Simulation summary

Q: What does DFT-PBEsol give for MoN [#194]?
A: The a-axis lattice constant is 2.830 Å, the c lattice constant is 11.29 Å, the volumetric mass density is 9.327 g/cm³, the mean distance to the closest neighbouring atom is 2.145 Å and the average bond length from Mo to its 6 closest atoms is 2.159 Å.
As measured, MoN (hexagonal) has a density of 9.2 g/cm³ (298 K).

Q: What does rev-vdW-DF2 give for a free-standing 2D crystal of GeSb2S4 (bilayer, parallel stacking, S over Sb)?
A: The a-axis lattice constant is 3.847 Å, the mean distance to the closest neighbouring atom is 2.657 Å, the vertical distance between the top and bottom atoms is 22.99 Å and the interlayer separation d (center to center) is 12.96 Å.

Task: estimate the PBE+D3(BJ) result for a free-standing 2D crystal of GeSSe (bilayer, 180° twist, Se on top of S).
Answer: a-axis lattice constant 3.498 Å, mean distance to the closest neighbouring atom 2.478 Å, vertical distance between the top and bottom atoms 9.521 Å and interlayer separation d (center to center) 6.601 Å

Task: estimate the DFT-PBE result for PtNiGe2 [#31].
Answer: a-axis lattice constant 3.640 Å, unit-cell parameter b 5.588 Å, c lattice constant 6.056 Å, volumetric mass density 10.76 g/cm³, mean distance to the closest neighbouring atom 2.448 Å and average bond length from Ni to its 10 closest atoms 2.684 Å

Task: estimate the rev-vdW-DF2 result for a sheet of GeSe (two layers, parallel, Ge over Se).
Answer: a-axis lattice constant 3.638 Å, mean distance to the closest neighbouring atom 2.549 Å, vertical distance between the top and bottom atoms 6.808 Å and interlayer separation d (center to center) 5.364 Å

Task: estimate the rev-vdW-DF2 result for a sheet of GeBi2SeTe3 (two layers, parallel, Te over Se).
Answer: a-axis lattice constant 4.269 Å, mean distance to the closest neighbouring atom 3.000 Å, vertical distance between the top and bottom atoms 24.85 Å and interlayer separation d (center to center) 13.86 Å

Q: What does rev-vdW-DF2 give for a free-standing 2D crystal of WTe2 (parallel bilayer, Te-on-Te stacking)?
A: The a-axis lattice constant is 3.535 Å, the mean distance to the closest neighbouring atom is 2.733 Å, the vertical distance between the top and bottom atoms is 11.51 Å and the interlayer separation d (center to center) is 7.871 Å.

Q: What does DFT (LDA) give for Pt2CuAl [#123]?
A: The a-axis lattice constant is 3.911 Å, the c lattice constant is 3.470 Å, the volumetric mass density is 15.04 g/cm³, the mean distance to the closest neighbouring atom is 2.614 Å and the average bond length from Pt to its 12 closest atoms is 2.665 Å.

Task: estimate the DFT-PBE result for TiSiO4 [#65].
Answer: a-axis lattice constant 6.307 Å, unit-cell parameter b 6.371 Å, c lattice constant 2.812 Å, volumetric mass density 4.113 g/cm³, mean distance to the closest neighbouring atom 1.845 Å and average bond length from Ti to its 6 closest atoms 1.960 Å

Task: estimate the DFT-PBEsol result for FeCoPdNi [#47].
Answer: a-axis lattice constant 3.562 Å, unit-cell parameter b 3.581 Å, c lattice constant 3.692 Å, volumetric mass density 9.869 g/cm³, mean distance to the closest neighbouring atom 2.526 Å and average bond length from Co to its 12 closest atoms 2.554 Å

Task: estimate the PBE+D3(BJ) result for a sheet of VSSe (remark: doubtful).
Answer: a-axis lattice constant 3.218 Å, mean distance to the closest neighbouring atom 2.387 Å and vertical distance between the top and bottom atoms 3.067 Å

Task: estimate the DFT-PBEsol result for MnP [#62].
Answer: a-axis lattice constant 5.141 Å, unit-cell parameter b 3.079 Å, c lattice constant 5.794 Å, volumetric mass density 6.221 g/cm³, mean distance to the closest neighbouring atom 2.242 Å and average bond length from P to its 8 closest atoms 2.372 Å
Experiment gives it a = 5.91 Å (oP8, on the paper's own axes) and a density of 5.71 g/cm³.